DFT results

Within r²SCAN ΔSCF on r²SCAN+rVV10 geometries, a C atom (bonded to 3 H and Si; one of 3 alike) of intact adsorbed SiMe3(OMe) on fluorinated (-111) face of monoclinic-phase HfO$_{2}$ carrying 18.3 fluorine atoms per square nanometer (surface coverage 0.76 nm⁻²) (remark: its lab check passed, but had no case like this; the surface is metastable, as it has a lower form; a bond of the surface opens) is found to have a C 1s BE (vs. E$_{vac}$ of the adsorbate-free surface, one-point calibration to experiment) of 290.85 eV.